First-principles data

gas-phase ion-pair formation e⁻ + PhNHMe → C6H6N⁺ (SMILES [NH]c1ccccc1) + CH3⁻ + e⁻, parent molecule: N-methylaniline by r²SCAN-D4//ωB97X-D3(BJ) (remark: not checked against measurements) => thermochemical threshold at 0 K 11.04 eV
gas-phase dissociative ionization e⁻ + Ir(EtCp) → Ir⁺ + EtCp + 2 e⁻ by r²SCAN-D4//ωB97X-D3(BJ) (remark: not checked against measurements; includes a large, rough spin-orbit shift; a ground state's spin is unsure) => thermochemical threshold at 0 K 11.91 eV
dissociative electron ionisation of an isolated SnHCl molecule into SnCl⁺, atomic hydrogen and 2 outgoing electrons by PBE0-D3(BJ)//ωB97X-D3(BJ) (remark: not checked against measurements) => thermochemical threshold at 0 K 9.61 eV
the gas-phase dissociative ionization e⁻ + SiF2(NCO) → SiF(NCO) + F⁺ + 2 e⁻ by r²SCAN-D4//ωB97X-D3(BJ) (remark: not checked against measurements) => thermochemical threshold at 0 K 22.44 eV
electron-induced dipolar dissociation of gaseous GaH₃ into H⁻ and GaH₂⁺ by CCSD(T)//ωB97X-D3(BJ) (remark: not checked against measurements) => thermochemical threshold at 0 K 9.72 eV
gas-phase dissociative ionization e⁻ + AlEt2Cl → AlEt2⁺ + Cl + 2 e⁻ by r²SCAN-D4//ωB97X-D3(BJ) (remark: not checked against measurements) => thermochemical threshold at 0 K 11.35 eV
gas-phase dissociative ionization e⁻ + TaCl4(dmp) → TaCl3(dmp) + Cl⁺ + 2 e⁻, dmp: 3-dimethylaminopropyl by ωB97M-V//ωB97X-D3(BJ) (remark: not checked against measurements) => thermochemical threshold at 0 K 16.71 eV
electron-induced loss of a singly charged iodine cation from gas-phase SiFBr₂I leaving neutral SiFBr₂ and 2 free electrons by ωB97M-V//ωB97X-D3(BJ) (remark: not checked against measurements) => thermochemical threshold at 0 K 13.41 eV
gas-phase dissociative electron attachment e⁻ + 1-C4H8 → C2H5⁻ + C2H3, parent molecule: 1-butene by ωB97M-V//ωB97X-D3(BJ) (remark: not checked against measurements) => thermochemical threshold at 0 K 4.49 eV
dissociative electron ionisation of an isolated AsH₂(SH) molecule into AsH(SH)⁺, atomic hydrogen and 2 outgoing electrons by r²SCAN-D4//ωB97X-D3(BJ) (remark: not checked against measurements) => thermochemical threshold at 0 K 10.92 eV
gas-phase dissociative electron attachment e⁻ + V(O)Me2 → VMe2 + O⁻ by r²SCAN-D4//ωB97X-D3(BJ) (remark: not checked against measurements) => thermochemical threshold at 0 K 5.38 eV
dissociative electron ionisation of an isolated C₂F₃I molecule into C₂F₃⁺, atomic iodine and 2 outgoing electrons, parent molecule: trifluoroiodoethylene by PBE0-D3(BJ)//ωB97X-D3(BJ) (remark: a ground state's spin is unsure) => thermochemical threshold at 0 K 12.70 eV